crystal	symmetry	system	theory	remark	result
monoclinic VSn$_{2}$NbS$_{8}$	P2/m	-	PBE+D3(BJ)	-	density of states within about 0.4 eV of the Fermi level 0.309 states/eV per atom; spin polarisation near the Fermi level 54.04 %; largest spin moment on one atom 1.419 μB
monoclinic Hf$_{3}$Ta$_{3}$BC$_{5}$	Cm	under biaxial strain of +1.6% in the (001) plane, other dimensions fixed	r²SCAN	-	density of states within about 0.4 eV of the Fermi level 0.249 states/eV per atom
hexagonal Y$_{3}$Ni$_{13}$B$_{2}$	P6/mmm	-	TPSS	-	density of states within about 0.4 eV of the Fermi level 0.760 states/eV per atom; spin polarisation near the Fermi level -16.46 %; largest spin moment on one atom 0.269 μB
Cd3Sn5S8	Fmm2	-	rev-vdW-DF2	doubtful	density of states within about 0.4 eV of the Fermi level 0.136 states/eV per atom
trigonal CoAg$_{2}$Al$_{3}$	P3m1	in the ferromagnetic phase	BLYP	-	density of states within about 0.4 eV of the Fermi level 0.562 states/eV per atom; spin polarisation near the Fermi level -28.99 %; largest spin moment on one atom 1.021 μB
Ni8Ge5Si3	Pm	+4.5% shear strain between [100] and [010]	PBE	-	density of states within about 0.4 eV of the Fermi level 0.317 states/eV per atom; energy relative to the unstrained cell 9.239 meV/atom; shear stress 4.947 GPa
rhombohedral PtNi$_{6}$	R$\bar{3}$m	ferromagnetic (11$\bar{2}$0) sheets with alternating magnetization	PBE	doubtful	density of states within about 0.4 eV of the Fermi level 2.086 states/eV per atom
tetragonal TiNi$_{15}$Al$_{4}$	P4/mmm	+1.5% isotropic strain within the (110) plane	LAK	doubtful	density of states within about 0.4 eV of the Fermi level 0.796 states/eV per atom
orthorhombic TaNbW$_{2}$O$_{8}$	Cmm2	-	r²SCAN	-	density of states within about 0.4 eV of the Fermi level 0.338 states/eV per atom
cubic CdCuAl$_{4}$O$_{8}$	F$\bar{4}$3m	-	r²SCAN	doubtful	density of states within about 0.4 eV of the Fermi level 0.222 states/eV per atom; spin polarisation near the Fermi level -97.00 %
orthorhombic RuCoIrPtSi$_{8}$	Pmm2	-1.2% isotropic strain within the (001) plane	PBEsol	-	density of states within about 0.4 eV of the Fermi level 0.350 states/eV per atom
monoclinic W$_{2}$V$_{2}$SeTe$_{7}$	Pm	using the W$_{2}$Mo$_{2}$SeTe$_{7}$ cell parameters	LDA	-	density of states within about 0.4 eV of the Fermi level 0.518 states/eV per atom
In4B4As3Bi5	Pmm2	-	r²SCAN	doubtful: it relaxed to a cell whose proportions differ from the given one's by over 8%	density of states within about 0.4 eV of the Fermi level 0.254 states/eV per atom
orthorhombic RuV$_{3}$O$_{8}$	Cmmm	-1.5% [001] uniaxial strain	PBEsol	-	density of states within about 0.4 eV of the Fermi level 0.544 states/eV per atom; spin polarisation near the Fermi level 33.45 %; largest spin moment on one atom 0.458 μB
LaOs4Sb12	Im-3	at 2 GPa	r²SCAN	doubtful	density of states within about 0.4 eV of the Fermi level 0.311 states/eV per atom
monoclinic HfZrN	Pm	-	LAK	-	density of states within about 0.4 eV of the Fermi level 0.390 states/eV per atom